Computed values

- In3V2NiSe6 (P-62m): hybrid DFT (HSE06) magnetization M 0.3 μB/atom
- 2H-VS₂: r2SCAN+D3(BJ) magnetization M 0.3 μB/atom
- LaEuPo₂ (P4/mmm), under +1.5% shear between [001] and [100]: HSEsol magnetization M 1.8 μB/atom
- Li₂CdTi₆C₃ (Cm): DFT (PBEsol) magnetization M 0.1 μB/atom
- Ir₂CoNi (C2/m), uniaxially strained by +0.75% along [100]: DFT (r2SCAN) magnetization M 0.9 μB/atom
- ordered MnS₀.₈Se₀.₂ (Cm): WC (remark: not the ground state) magnetization M 2.5 μB/atom
- VRh₂Sn (I4/mmm): WC magnetization M 0.3 μB/atom
- Mn₅Al (P4/mmm): EV93 magnetization M 1.3 μB/atom
- BaCo2Sn2 (I4/mmm), on the lattice of BaIr2Sn2: vdW-DF-cx magnetization M 0.1 μB/atom
- Na₂AuCoO₄ (Cm), +0.75% isotropic strain within the (100) plane: DFT (r2SCAN) magnetization M 0.0 μB/atom
- VSe (P6₃/mmc), uniaxially strained by +2% along [0001]: WC (remark: not the ground state) magnetization M 1.3 μB/atom
- Co2Ni4In2BC (I4/mmm), on the lattice of Ir2Ni4In2BC: SOGGA11 magnetization M 0.2 μB/atom
- GdNbO4 (I41/amd): SOGGA magnetization M 1.2 μB/atom
- L21 MnCo₂Sn, under +1.12% shear between [110] and [001]: hybrid DFT (HSE06) magnetization M 1.9 μB/atom; vs experiment: unstrained MnCo2Sn (Fm-3m): saturation moment per atom 1.27 μB
- CoRh2Au (I-4m2): DFT (r2SCAN) magnetization M 1.0 μB/atom
- ordered OsAl₀.₅In₀.₅O₄ (P1̄): DFT (PBEsol) magnetization M 0.1 μB/atom